DFT results

Calculations on Ta3AgAu (I4mm) with hybrid DFT (HSE06) yield a mean atomic volume of 17.6 Å^3/atom.
With DFT (LDA), we obtain for InGa2AlSb2As2 (Cm) a polycrystalline transverse sound velocity of 2.532 km/s and a θ_D from the mean sound velocity of 281.8 K.
With N12, we obtain for K4OCl2 (I4/mmm) a bulk modulus of 17 GPa.
With hybrid DFT (HSE06), we obtain for Cs3Li3Bi2 (R-3m) a calculated direct gap E_g,dir of 1.488 eV.